DFT results

VOF₂ (space group Imm2), 2D sheet, 1 monolayer / HSE06+D3 / valence band maximum below the vacuum level: 9.05 eV
CuSO₄ (space group P4̄2c), (1 0 1) face, 3.9 Å thick film / r2SCAN / valence band maximum below the vacuum level: 7.52 eV
SrPb₂F₆ (space group Immm), (0 0 1) face, 12.4 Å thick film / r2SCAN / valence band maximum below the vacuum level: 6.49 eV
CsNa₂F₃ (space group Immm), (0 1 0) face, 6.9 Å thick film / PBEsol / valence band maximum below the vacuum level: 5.83 eV
RaSr₂F₆ (space group I4/mmm), (1 0 0) face, 4.2 Å thick film / HSE06 / valence band maximum below the vacuum level: 8.21 eV
BeHgZnTe3 (space group Imm2), (010) surface, 6.4 Å film / LDA / valence band maximum below the vacuum level: 5.10 eV
YSeF (space group P4/nmm), (1 0 0) face, 11.5 Å thick film / r2SCAN+D3(BJ)-ATM / valence band maximum below the vacuum level: 5.50 eV
KHgSe (space group C2/m), (0 0 1) face, 14.5 Å thick film / r2SCAN / valence band maximum below the vacuum level: 3.44 eV
ordered W₀.₄Mo₀.₆Se₂, Te substituting for Se (site 2 of 5) in a sheet, 1 out of 20 / r2SCAN (remark: doubtful) / valence band maximum below the vacuum level: 5.37 eV
LaCoC₂ (space group Cc), (0 1 0) face, 10.8 Å thick film / AM05 / valence band maximum below the vacuum level: 2.58 eV
ordered ZnS₀.₄Se₀.₂Te₀.₄ (space group I4̄m2), (1 0 0) face, 6.1 Å thick film / PBEsol / valence band maximum below the vacuum level: 5.05 eV
InGa3AlSb5 (space group Cm), (010) surface, 4.4 Å film / GAM / valence band maximum below the vacuum level: 4.78 eV
ordered Hg₀.₂Zn₀.₈S₀.₈Se₀.₂ (space group Imm2), (1 0 0) face, 7.8 Å thick film / HSEsol / valence band maximum below the vacuum level: 6.29 eV
ordered GaP₀.₂As₀.₈ (space group I4̄m2), (1 0 0) face, 4.0 Å thick film / PBEsol / valence band maximum below the vacuum level: 5.24 eV
Ge2Si3 (space group C2/c), (001) surface, 9.3 Å film, hydrogen-capped / HSE06 / valence band maximum below the vacuum level: 5.19 eV
SrCaSb (space group I4/mmm), (1 0 0) face, 9.7 Å thick film / HSE12s / valence band maximum below the vacuum level: 2.61 eV
CaHgBr₂ (space group R3̄m), (112̄0) face, 10.4 Å thick film / LDA / valence band maximum below the vacuum level: 4.83 eV
ordered Hf₀.₅Zr₀.₅S₁.₅Se₀.₅ (space group C2/m), 2D sheet, number of layers: 5 / WC / valence band maximum below the vacuum level: 6.04 eV
Y2Ge3N4O3, (100) film, about 8 Å thick (on the ordered crystal's own axes), with P for the outermost N / HSE06 / valence band maximum below the vacuum level: 5.77 eV
LaZnPO (space group P4/nmm), (1 0 1) face, 3.6 Å thick film / r2SCAN+D3(BJ) / valence band maximum below the vacuum level: 4.04 eV
ZrTiSnS₆, 2D sheet / r2SCAN / valence band maximum below the vacuum level: 6.81 eV
kermesite (Sb₂OS₂), 2D sheet, 1 monolayer / rev-vdW-DF2 / valence band maximum below the vacuum level: 5.47 eV
NaMgCuF₆ (space group P312), (112̄0) face, 10.3 Å thick film / mBEEF (remark: doubtful: the run may have ended in a false, metastable or unconverged electronic or spin state) / valence band maximum below the vacuum level: 8.78 eV
CaCuSb (space group P6₃/mmc), (112̄0) face, 8.8 Å thick film / PBEsol / valence band maximum below the vacuum level: 3.98 eV